Calculated properties

Within PBEsol, the band of the Mo-Cl stretch of Cl bonded to Mo (mixed with the wag of NH2 bonded to Si; 2 modes per cell) at the reacting site after the step N-H* + MoO2Cl2 → N-MoO2Cl* + HCl on Si(100)-(2×1) with 0.5 ML NH2 and 0.5 ML H (one of each on every dimer, NH2 all on one side of the row) (1.2 nm² cell) (remark: the product may have lower forms) is found to have an intensity-weighted mean harmonic frequency of 422 cm-1. Within PBEsol, the band of the Si-O stretch of OH bonded to Hf and Si (mixed with the motion of the slab's own bonds; one mode per cell) at the reacting site after the step Hf-O-H* + SiCl4 → Hf-O-SiCl3* + HCl (earlier: HfCl4 binds at O-H and loses Cl as HCl, then H2O replaces the grafted group's Cl with OH, releasing HCl (three times)) on Q³ α-cristobalite SiO2(101) surface (4.9 SiOH nm⁻²) (1.6 nm² cell) (remark: such values missed their lab check in r2SCAN+rVV10; the product may have lower forms) is found to have an ω_harm of 815 cm-1.